WC run on Mg2Y3In (space group P-3m1) finished: cell volume per atom = 26.1 Å³/atom
PBEsol run on Mn2PtGe (space group P4/mmm), -2.4% uniaxial strain along [100] finished: cell volume per atom = 13.1 Å³/atom